DFT results

AlMg14Zn (P4/mmm) by r²SCAN => CIE 1976 lightness 96, CIELAB a* 0.00, b* coordinate in CIELAB colour space 0.00, CIELAB chroma 0.00
RhSb2Sc6 (P-62m) by r²SCAN => CIE 1976 lightness 67, CIELAB a* 6, b* coordinate in CIELAB colour space -2, CIELAB chroma 6
Hf2NbN3 (C2/m) by r²SCAN => CIE 1976 lightness 90, CIELAB a* -1, b* coordinate in CIELAB colour space 7, CIELAB chroma 7
Cr2IrMnO8 (Cmmm) by r²SCAN+U => CIE 1976 lightness 58, CIELAB a* 2, b* coordinate in CIELAB colour space 1, CIELAB chroma 3
Ba2MgPt3Sb4 (P-4m2) by r²SCAN+rVV10 => CIE 1976 lightness 68, CIELAB a* -3, b* coordinate in CIELAB colour space 1, CIELAB chroma 3
Pd3InBi2 (Cmcm) by r²SCAN => CIE 1976 lightness 85, CIELAB a* 0.00, b* coordinate in CIELAB colour space 8, CIELAB chroma 8
InMnNi4 (F-43m) by r²SCAN => CIE 1976 lightness 81, CIELAB a* 0.00, b* coordinate in CIELAB colour space 2, CIELAB chroma 2
Ba3Pt8Sn (R3m) by r²SCAN => CIE 1976 lightness 77, CIELAB a* -1, b* coordinate in CIELAB colour space 2, CIELAB chroma 2
Zn7Zr (P4/mmm) by r²SCAN => CIE 1976 lightness 82, CIELAB a* 3, b* coordinate in CIELAB colour space -4, CIELAB chroma 5
Sc3CoRh2 (P4/mmm) by r²SCAN => CIE 1976 lightness 71, CIELAB a* 5, b* coordinate in CIELAB colour space 3, CIELAB chroma 6
Nb4PtTa4 (I4/mmm) by r²SCAN => CIE 1976 lightness 82, CIELAB a* 0.00, b* coordinate in CIELAB colour space 5, CIELAB chroma 5
AgBaMg (P-62m) by r²SCAN => CIE 1976 lightness 84, CIELAB a* 0.00, b* coordinate in CIELAB colour space 11, CIELAB chroma 11
FeIrRuV (Pmmm) by r²SCAN => CIE 1976 lightness 84, CIELAB a* 1, b* coordinate in CIELAB colour space -2, CIELAB chroma 2
HfIr2Zn (Fm-3m) by r²SCAN => CIE 1976 lightness 79, CIELAB a* 4, b* coordinate in CIELAB colour space 20, CIELAB chroma 21
Ti5Zn2Ga5 (C2/m) by r²SCAN => CIE 1976 lightness 76, CIELAB a* 0.00, b* coordinate in CIELAB colour space 5, CIELAB chroma 5
BaGe2Pd5 (Immm) by r²SCAN => CIE 1976 lightness 78, CIELAB a* 1, b* coordinate in CIELAB colour space 1, CIELAB chroma 2
CsCl-type thulium antimonide by r²SCAN+rVV10 => CIE 1976 lightness 65, CIELAB a* -8, b* coordinate in CIELAB colour space -11, CIELAB chroma 14
Ti2Mo4Si5 (Ibam) by r²SCAN => CIE 1976 lightness 76, CIELAB a* 2, b* coordinate in CIELAB colour space 1, CIELAB chroma 2
Ca2LaNi6Zn9 (P6/mmm) by r²SCAN => CIE 1976 lightness 80, CIELAB a* -4, b* coordinate in CIELAB colour space 6, CIELAB chroma 7
Hf2CoB2 (P4/mbm) by r²SCAN => CIE 1976 lightness 73, CIELAB a* 1, b* coordinate in CIELAB colour space -2, CIELAB chroma 3
C15 Fe2Gd by r²SCAN => CIE 1976 lightness 80, CIELAB a* -2, b* coordinate in CIELAB colour space 6, CIELAB chroma 6
As2Ca2Pd (C2/m) by r²SCAN => CIE 1976 lightness 71, CIELAB a* -3, b* coordinate in CIELAB colour space 2, CIELAB chroma 4
CaGe2IrLa (C2/m) by r²SCAN => CIE 1976 lightness 73, CIELAB a* -1, b* coordinate in CIELAB colour space 1, CIELAB chroma 1
HfLaSn3 (P63/mmc) by r²SCAN => CIE 1976 lightness 80, CIELAB a* -2, b* coordinate in CIELAB colour space 5, CIELAB chroma 5
As2Cu2LaO4Se2 (C2/m) by r²SCAN => CIE 1976 lightness 59, CIELAB a* 6, b* coordinate in CIELAB colour space 0.00, CIELAB chroma 6
FePt2Sc (P4/mmm) by r²SCAN => CIE 1976 lightness 78, CIELAB a* -2, b* coordinate in CIELAB colour space 0.00, CIELAB chroma 2
Hf2PdZn (P4/mmm) by r²SCAN => CIE 1976 lightness 80, CIELAB a* -1, b* coordinate in CIELAB colour space 9, CIELAB chroma 9
Ge2Pt7Sb (I4/mmm) by r²SCAN => CIE 1976 lightness 81, CIELAB a* 2, b* coordinate in CIELAB colour space 5, CIELAB chroma 5
AlNi6Ti (P4/mmm) by r²SCAN => CIE 1976 lightness 85, CIELAB a* 3, b* coordinate in CIELAB colour space 3, CIELAB chroma 5
IrMg8Rh2 (C2/m) by r²SCAN => CIE 1976 lightness 77, CIELAB a* 2, b* coordinate in CIELAB colour space 3, CIELAB chroma 4
AuPdY (I4mm) by r²SCAN => CIE 1976 lightness 66, CIELAB a* 5, b* coordinate in CIELAB colour space -5, CIELAB chroma 7
Bi3CaRh (Amm2) by r²SCAN+rVV10 => CIE 1976 lightness 80, CIELAB a* 3, b* coordinate in CIELAB colour space 6, CIELAB chroma 7